DFT results

Q: What does HSE06 at r²SCAN's lattice give for H(i)-Al(Hf) in ferroelectric orthorhombic HfO2 (charge state -2, C1 symmetry)?
A: The shortest H–Hf bond length at the defect (96-site supercell, single k-point) is 1.988 Å.